Simulation summary

Compound & Symmetry & Case & Method & Remark & Result \\
\hline
wurtzite GaN & P63mc & F on N's site next to Mn on Ga's site & hybrid DFT (HSE06) & shallow levels aren't counted & highest stable charge 2 e; lowest stable charge -1 e \\
HP2-silicon disulfide & - & Si$_{\mathrm{i}}$ center, growth conditions giving the lowest defect formation energy & r2SCAN with HSE06 band edges & - & formation energy with Fermi level in mid gap 3.03 eV \\